1. ZnTe(110), 6.4 Å thick: DFT (PBE) electron affinity χ 3.6 eV; vs experimental value: ZnTe (F-43m): electron affinity 3.5 eV (approximate value)
2. NbHf₅N₆ in #12: DFT (PBEsol) atomic volume 11 Å³ per atom
3. costibite (CoSbS), (010) slab, 9.6 Å thick: DFT (r2SCAN) workfunction 4.3 eV
4. Ni₁₂PtCoMn₂ in #139: MACE-MPA-0 (machine-learned potential) ΔHf -0.1 eV/atom
5. InSc₅N₆ in #164, neutral In-on-Sc antisite defect (site 3 of 3), 36-atom supercell, elemental reference states: DFT (PBEsol) formation energy 4.7 eV
6. Ca2NBr in R-3m, under +2.25% of biaxial strain in the (0001) plane (on the ordered crystal's own axes): DFT-LDA calculated max. energy gap near EF 2.401 eV, calculated occupied-unoccupied gap 2.401 eV
7. ordered CdTe₀.₇₅Se₀.₂₅ in #215: HSE06@PBE calculated E_gap 1.3 eV
8. InGaN2 in R3m, Ge substituting for Ga, 1 in 7: DFT-LDA (remark: doubtful: it includes the strain energy of another functional's geometry) energy of substitution 1.1 eV